First-principles data

formula; space group; case; theory; remark; result
TiIr2In; P4/mmm; -; LDA; -; density of states within about 0.4 eV of the Fermi level 0.480 states/eV per atom
Ba2Zn4Ga3Ge; C222; neutral Ga vacancy (5-fold site), 30-atom cell; HSE06; -; density of states within about 0.4 eV of the Fermi level 0.376 states/eV per atom
Y5Si3; P63/mcm; Pt substituting for Si, 1 in 12; HSE06; -; density of states within about 0.4 eV of the Fermi level 0.489 states/eV per atom
Ge2Si3C3; Pm; C-site N (site 1 of 3), on 1 of 12 sublattice sites; GFN1-xTB (tight binding); -; density of states within about 0.4 eV of the Fermi level 0.193 states/eV per atom
HfZrGe2As2; P4mm; As-site Sb (5-fold site), on 1 of 8 sublattice sites; r²SCAN; -; density of states within about 0.4 eV of the Fermi level 0.318 states/eV per atom
Zr7P4; P-1; P-site S (site 4 of 4), on 1 of 16 sublattice sites; HSE06; -; density of states within about 0.4 eV of the Fermi level 0.464 states/eV per atom
IrCo6Ni; P-6m2; -; HSE06; doubtful: the run may have ended in a false, metastable or unconverged electronic or spin state; "density of states within about 0.4 eV of the Fermi level 0.449 states/eV per atom; spin polarisation near the Fermi level -52.29 %; largest spin moment on one atom 2.094 μB"
Mn3FeB4; Pc; -; r²SCAN; -; "density of states within about 0.4 eV of the Fermi level 0.340 states/eV per atom; spin polarisation near the Fermi level -22.00 %; largest spin moment on one atom 2.342 μB"
Zr10In3Bi3; P-62m; -; LDA; -; density of states within about 0.4 eV of the Fermi level 0.742 states/eV per atom
Nb4C2SiSn; P-6m2; -; HSE06; -; density of states within about 0.4 eV of the Fermi level 0.380 states/eV per atom
CoAl5; I4/mcm; neutral Co self-interstitial, calculated in a cell of 24 atoms; HLE17; -; density of states within about 0.4 eV of the Fermi level 0.346 states/eV per atom
ScHfIrCo; F-43m; -; PBEsol; -; density of states within about 0.4 eV of the Fermi level 0.738 states/eV per atom
Pd7InGe2; Fmmm; Ge-site As, on 1 of 6 sublattice sites; PBEsol; -; density of states within about 0.4 eV of the Fermi level 0.324 states/eV per atom
PtNiPb2O6; R3; neutral O vacancy (site 2 of 2), calculated in a cell of 40 atoms; PBEsol; not the ground state; "density of states within about 0.4 eV of the Fermi level 0.464 states/eV per atom; spin polarisation near the Fermi level -1.25 %; net spin moment of the cell 5.488 μB; largest spin moment on one atom 1.294 μB"
Nb5Si3; I4/mcm; -; r²SCAN+SOC; -; density of states within about 0.4 eV of the Fermi level 0.384 states/eV per atom
TaW5Mo3; P-1; Ta-site Hf, on 1 of 4 sublattice sites; HISS; -; density of states within about 0.4 eV of the Fermi level 0.311 states/eV per atom